Calculated properties

GaAlS3 [P321] was studied in r2SCAN+rVV10, where its sliding energy barrier equals 0.17 meV/Å² and its interlayer slip barrier (harder-to-shear interface if there are two) equals 0.20 meV/Å².
Within r2SCAN, Bi7Se11 [R-3m] (element: Se) is found to have an average screening-induced shift of the selenium 3d5/2 level of -0.07 eV.
Within r2SCAN, RbAgMgCdSe4 [P3m1] (no spin) is found to have a computed band gap Eg of 0.00 eV.
Li4Mg5Ta2O12 [C2] was studied in HSE06, where its computed band gap Eg equals 5.45 eV.
LaO(O2) [Cmcm] was studied in r2SCAN, where its bulk elastic modulus equals 98 GPa.
Within r2SCAN+rVV10, the (10-1) surface plane of PaOBr3 [C2/m] is found to have a specific surface energy of 0.13 J m⁻².
TiSi2P2SeS [Pnma] was studied in r2SCAN, where its calculated density equals 3.07 g cm⁻³, its energy above the convex hull of competing phases equals 10 meV per atom, its atomisation energy per atom equals 4.45 eV per atom and its electronic DOS g(EF) equals 0.04 per eV per atom.
Within r2SCAN, the (001) surface plane of RhIrP [P42/mmc] is found to have a specific surface energy of 2.00 J m⁻².